Relaxed structures from a DFT study of the reaction C3H8ClSi* → CH2* + C2H6ClSi* at a full inhibitor layer of chlorotrimethylsilane (bound by SiMe3Cl → SiC3H8Cl* + ½ H2; 2.5 per nm²) on bare Ru(0001)

They can include metastable forms and reference structures, such as a clean host or a free molecule. Learned potentials proposed many of the starting structures, and made any amorphous part.

A slab (C12Cl4H32Ru100Si4), relaxed in r2SCAN+rVV10 with the first 50 atoms held:
152
Lattice="13.485 0 0 -6.7425 11.6784 0 0 0 27.5" pbc="T T F"
Ru 0 1.557 6
Ru 2.697 1.557 6
Ru 5.394 1.557 6
Ru 8.091 1.557 6
Ru 10.788 1.557 6
Ru -1.349 3.893 6
Ru 1.348 3.893 6
Ru 4.045 3.893 6
Ru 6.742 3.893 6
Ru 9.439 3.893 6
Ru -2.697 6.229 6
Ru 0 6.229 6
Ru 2.697 6.229 6
Ru 5.394 6.229 6
Ru 8.091 6.229 6
Ru -4.046 8.564 6
Ru -1.349 8.564 6
Ru 1.348 8.564 6
Ru 4.045 8.564 6
Ru 6.742 8.564 6
Ru -5.394 10.9 6
Ru -2.697 10.9 6
Ru 0 10.9 6
Ru 2.697 10.9 6
Ru 5.394 10.9 6
Ru 1.348 0.779 8.126
Ru 4.045 0.779 8.126
Ru 6.742 0.779 8.126
Ru 9.439 0.779 8.126
Ru 12.136 0.779 8.126
Ru 0 3.114 8.126
Ru 2.697 3.114 8.126
Ru 5.394 3.114 8.126
Ru 8.091 3.114 8.126
Ru 10.788 3.114 8.126
Ru -1.349 5.45 8.126
Ru 1.348 5.45 8.126
Ru 4.045 5.45 8.126
Ru 6.742 5.45 8.126
Ru 9.439 5.45 8.126
Ru -2.697 7.786 8.126
Ru 0 7.786 8.126
Ru 2.697 7.786 8.126
Ru 5.394 7.786 8.126
Ru 8.091 7.786 8.126
Ru -4.046 10.121 8.126
Ru -1.349 10.121 8.126
Ru 1.348 10.121 8.126
Ru 4.045 10.121 8.126
Ru 6.742 10.121 8.126
Ru 2.704 1.542 10.212
Ru -0.002 1.574 10.206
Ru 5.377 1.559 10.231
Ru 8.086 1.569 10.245
Ru -1.347 3.897 10.238
Ru 1.346 3.889 10.237
Ru 4.043 3.888 10.245
Ru 6.741 3.898 10.246
Ru 0.003 6.227 10.248
Ru -4.058 8.557 10.227
Ru 6.738 8.563 10.247
Ru -0.008 10.9 10.244
Ru 2.704 10.904 10.248
Ru 10.808 1.549 10.281
Ru 9.437 3.888 10.253
Ru -2.692 6.227 10.264
Ru 2.696 6.24 10.257
Ru 5.406 6.234 10.253
Ru 8.092 6.227 10.253
Ru 1.354 8.547 10.267
Ru -1.342 8.565 10.253
Ru 4.045 8.567 10.266
Ru -5.407 10.9 10.259
Ru -2.695 10.901 10.251
Ru 5.388 10.918 10.276
Ru 6.762 0.744 12.297
Ru 1.395 0.8 12.316
Ru 4.035 0.774 12.28
Ru 9.407 0.813 12.311
Ru 5.434 3.082 12.332
Ru 8.116 3.139 12.276
Ru 10.783 3.126 12.294
Ru 2.731 3.166 12.308
Ru -1.319 5.391 12.297
Ru 4.063 5.442 12.322
Ru 9.462 5.416 12.336
Ru 6.747 5.476 12.281
Ru -2.727 7.814 12.286
Ru -0.026 7.801 12.347
Ru 2.718 7.792 12.301
Ru 5.415 7.777 12.287
Ru -4.047 10.116 12.309
Ru -1.372 10.141 12.274
Ru 1.327 10.141 12.281
Ru 6.741 10.094 12.292
Ru -0.027 3.155 12.364
Ru 8.095 7.793 12.354
Ru 4.046 10.091 12.354
Ru 12.154 0.772 12.511
Ru 1.382 5.446 12.525
C 0.058 1.691 13.767
C 2.714 4.501 13.85
H 1.073 1.072 14.046
C 7.812 0.199 14.089
H 3.64 5.161 14.146
C -4.178 8.358 14.067
H -3.084 8.05 14.214
H 8.812 0.648 14.341
H -4.199 9.42 14.426
H 1.133 10.806 14.409
Si 11.92 0.016 14.705
Si 0.953 6.209 14.693
H -0.093 2.115 14.769
Cl 5.964 2.94 14.845
H 2.515 4.021 14.815
Cl -0.306 8.106 14.827
Cl 9.395 5.347 14.94
H 6.324 6.54 14.91
Cl 3.8 9.931 14.855
H 4.286 0.204 14.966
H 7.037 10.047 15.01
Si 6.632 0.94 15.343
H -1.138 4.996 15.345
H 3.146 7.321 15.256
Si 8.631 7.281 15.442
H 10.385 1.827 15.515
H -1.461 10.566 15.586
C 6.6 10.846 15.62
C 6.814 7.055 15.742
C -1.657 11.639 15.673
C -0.151 5.146 15.787
C 2.344 6.827 15.809
H 0.308 4.161 15.909
H 6.31 8.014 15.877
H -6.086 11.549 15.867
C 11.126 1.168 15.972
H 2.786 5.976 16.336
H 11.896 1.804 16.419
H 6.226 10.402 16.547
H 1.96 7.527 16.554
H 4.731 0.167 16.687
H 6.676 6.462 16.652
H 10.654 0.601 16.777
H 8.348 2.002 16.787
H -0.271 5.599 16.776
C 7.524 1.303 16.939
H -2.912 7.742 16.904
C -3.995 7.71 17.04
H 7.94 0.376 17.344
H -4.325 8.698 17.377
H 6.845 1.729 17.681
H 9.258 6.99 17.828
